DFT-PBEsol predicts that AgBaBiSr (space group F-43m, cubic) has a bulk elastic modulus of 33 GPa.